Computed values

We ran optB88-vdW//rev-vdW-DF2 on the elementary step Mo(N(CH3)2)4* → Mo(CH3NCH2)(N(CH3)2)3* + H* on the C-covered Mo(110) surface (9.1 C atoms nm⁻²) (periodic surface cell of 1.75 square nanometres) (remark: this method puts whole depositions too far uphill; the surface itself rearranges; the layer rearranges into a lower form than its reference; it may split as it lands; the layer has a lower arrangement that the search missed; may include a further rebuilding of the surface) and found that its ΔEr (each adsorbed species calculated separately) is -0.72 eV.
When the reaction CHCH(O)CHCHC* → CCHCHCHO* + CH* on W(110) is calculated with optB88-vdW//rev-vdW-DF2 (remark: not checked against measurements), the ΔEr (each adsorbed species calculated separately) is -1.03 eV.
We ran optB88-vdW//r2SCAN+rVV10 on the reaction O-H* + MoCl5 → O-MoCl4* + HCl at a full inhibitor layer of HCOOH (bound by HCOOH + OH* → CHO2* + H2O; 4.5 per nm²) on amorphous Al2O3 with 7.2 OH per nm² (1.11 nm² cell) (remark: not checked against measurements; one patch of a glass that a learned potential made; other bonds change too; the slab has a lower form) and found that its ΔE_rxn (separated reactants → adsorbed products) is -0.22 eV and its reaction energy including product desorption, relative to the separated reactants is 0.20 eV.
When the dissociation step *CHNH2 → *NH2 + *CH on F/Ir(111) with 9.7 F atoms per nm² already on the surface (periodic surface cell of 1.03 square nanometres) is calculated with r2SCAN+rVV10//rev-vdW-DF2 (remark: not checked against measurements), the ΔEr (each adsorbed species calculated separately) is 0.35 eV.
When the etch step (*Si)GeBr3 + H(g) → *Si• + GeHBr3(g) (H• breaking the last Ge-Si back bond, from the Ge side) on Si(111), with one H on each top Si atom (1.15 nm² cell) is calculated with HSE06-D3(BJ)//r2SCAN+rVV10 with a ωB97M-V cluster correction (remark: not checked against measurements; its electronic state is in doubt), the reaction energy from the separated reactants to the adsorbed products, before desorption is -0.81 eV and the product desorption energy is 0.52 eV.
When the formation of H* and O* from OH* on the Si-terminated (021) plane of C49-type TiSi2 (axis convention a < c < b) is calculated with RPBE//rev-vdW-DF2 (remark: not checked against measurements), the ΔEr (each adsorbed species calculated separately) is -0.27 eV.
We ran rev-vdW-DF2//r2SCAN+rVV10 on the reaction MoF6 → MoF5* + F* (with one of the surface's O pulled off it and onto the Mo in the product's settled form) on amorphous HfO2 with 6.7 F per nm² (1.19 nm² cell) (remark: not checked against measurements; one patch of a glass that a learned potential made; the slab has a lower form) and found that its ΔE_rxn (separated reactants → adsorbed products, surface annealed) is -1.87 eV.
We ran RPBE//rev-vdW-DF2 on the reaction Rh(Cp)* → Rh(cyclo[CCHCHCHCH])* + H* on Si-terminated MnP-type RhSi(011) (axes b < a < c) (remark: this method puts whole depositions too far uphill) and found that its ΔEr (each adsorbed species calculated separately) is 0.83 eV.
We ran rev-vdW-DF2//r2SCAN+rVV10 on the reaction Ga (adatom) + In (top layer) → Ga (top layer) + In (adatom) (an adatom's exchange into the top layer) on unpassivated clean InN(11-20) surface (1.40 nm² simulation cell) (remark: not checked against measurements) and found that its reaction energy, E(products) − E(reactants) is -1.06 eV and its reaction energy to the product at the most stable site found is -1.05 eV.
We ran optB88-vdW//rev-vdW-DF2 on dissociation of surface-bound cyclo[CH(SiH)CHCHCHCH] into cyclo[CH(Si)CHCHCHCH]* and H* on NbSi2(10-12) terminated by Si (remark: not checked against measurements) and found that its ΔEr (each adsorbed species calculated separately) is -0.36 eV.
We ran optB88-vdW//r2SCAN+rVV10 on the reaction HfI4 → HfI4* (between the inhibitors) at a full inhibitor layer of acetylacetone (enol) (bound by Hacac → C5H7O2* + ½ H2; 2.7 per nm²) on bare copper(111) (1.48 nm² periodic slab model) (remark: not checked against measurements; the inhibitors move aside, over an unknown barrier) and found that its ΔE_rxn (separated reactants → adsorbed products) is -3.15 eV.
When *CH3CHC(O)CHCHCHCH → *CH3CHC(O)CHCHCHC + *H over Rh(111) is calculated with r2SCAN+rVV10//rev-vdW-DF2 (remark: not checked against measurements; the slab's lower magnetic state isn't used), the ΔEr (each adsorbed species calculated separately) is -0.15 eV.
When the reaction cyclo[CH2CH2CH2CHCH]* → cyclo[CH2CH2CHCHCH]* + H* on N-terminated ε-TaN(10-11) is calculated with rev-vdW-DF2 (remark: not checked against measurements), the ΔEr (each adsorbed species calculated separately) is -0.55 eV.
We ran RPBE//rev-vdW-DF2 on the reaction Ru(tmm)(CO)3* → Ru(CH2C(CH)CH2)(CO)3* + H* on Ru(10-11) (tmm: trimethylenemethane) (remark: this method puts whole depositions too far uphill) and found that its ΔEr (each adsorbed species calculated separately) is -0.68 eV.
We ran r2SCAN+rVV10//rev-vdW-DF2 on the reaction BHOCH(CH2N(CH3)2)(CH3)* → BOCH(CH2N(CH3)2)(CH3)* + H* on Ni(111) (remark: not checked against measurements) and found that its ΔEr (each adsorbed species calculated separately) is -0.34 eV.
When the reaction C2H2* → CHC* + H* on Si-terminated CoSi2(111) is calculated with r2SCAN+rVV10//rev-vdW-DF2 (remark: not checked against measurements), the ΔEr (each adsorbed species calculated separately) is 0.87 eV.